1. surface step Al(acac)(CH3)2* → Al(CH3)2* + acac* on the copper (111) surface, acac: acetylacetonate: rev-vdW-DF2 (remark: this method missed its lab check; DFT didn't follow the whole path; the top lies below the separated reactants or products) activation energy from the adsorbed reactant 1.50 eV, saddle-point energy with respect to the gaseous reactant 0.78 eV